First-principles data

formula  symmetry  theory  atomic volume [Å³ per atom]
MgS2  Pa-3  DFT (r2SCAN)  19.0
PtLa2I2  R-3m  rev-vdW-DF2  35.0
PdVS2  P63/mmc  DFT (r2SCAN)  15.9
TlWSbO6  Ima2  DFT (r2SCAN)  15.2
PtSeS  P3m1  DFT (r2SCAN)  21.6
Bi2Sn3Se6  C2/m  r2SCAN+rVV10  28.5
Ca5Sb2O2  P4/mmm  r2SCAN+rVV10  23.1
PdYP  P63/mmc  DFT (r2SCAN)  18.8
Y3CH2Cl2  P3m1  DFT (PBE)  19.3
Sr3Li4Si2N6  C2/m  r2SCAN+rVV10  12.5
NaRh2P2  Amm2  DFT (r2SCAN)  18.7
CuTiLi2  P4/nmm  DFT (r2SCAN)  16.4